compound & system & method & remark & result \\
\hline
the gas-phase ligand exchange NbH3Cp2 + AlCl3 → NbH3CpCl + AlCpCl2 & - & PBE0-D3(BJ)//ωB97X-D3(BJ) & not checked against measurements & ΔH$_{rxn}$ at 298 K 129.0 kJ mol⁻¹ \\
bare hexagonal La2O3(0001) & ordered monolayer of the phosphonic acid C6H7O3P (R-PO(OH)2 → RPO3H* + H*, R = phenyl, H* on a surface anion), 3.74 molecules per nm², 2 per cell & BEEF-vdW on rev-vdW-DF2 geometries & this kind of calculation missed its lab check; such changes were mostly too negative; protons moved, so the layer isn't quite the equation's product; includes a rearrangement of the surface & vacuum level shift ΔE$_{vac}$ on coating, excluding band bending -0.11 eV \\